First-principles data

crystal  system  functional  remark  energy relative to N on the surface [eV]
subsurface interstitial N under the Cu(111) surface  the most weakly bound atom of an adsorbed layer of 9.9 N atoms/nm² (5 per cell), with the others left on the surface, most stable site 2.15 to 4.3 Å deep  rev-vdW-DF2  this method missed its lab check on pure metals; the layer reconstructs the surface, and other reconstructions may be lower; metastable, as a structure with two adatoms bonded lies lower; reference state: metastable, as a structure with two adatoms bonded lies lower  -0.91